First-principles data

compound	case	theory	remark	surface energy (mean of both faces, relative to the crystal and free H2O at 0 K) [J/m2]
free-standing (100) slab of polar orthorhombic (Pca21) Hf0.5Zr0.5O2 with 4 cation layers	c as the polar axis, Hf layers alternating with Zr layers, each surface carrying 2 adsorbed H2O per 26 Å²	PBEsol on r2SCAN+rVV10 geometries	the same calculation in r2SCAN+rVV10 missed its lab check	-0.2